| Compound | Case | Theory | Remark | Diagonal component of the surface stress tensor along the 7.22 Å cell edge (tension positive) [N/m] | Tension-positive surface stress at right angles to the cell's 7.22 Å side [N/m] | Absolute value of the shear surface stress τxy with x parallel to the 7.22 Å lattice vector [N/m] |
|---|---|---|---|---|---|---|
| unsupported (111) nanosheet comprising 2 cationic layers of orthorhombic Pbcn-ZrO2 | indexed with a = 5.0 Å, b = 5.6 Å, c = 5.2 Å, no adsorbates | r²SCAN+rVV10 | not checked against measurements; the Pbcn crystal isn't quite a minimum; it may have no barrier to the lower form; only metastable | 1.90 | 1.90 | 0.42 |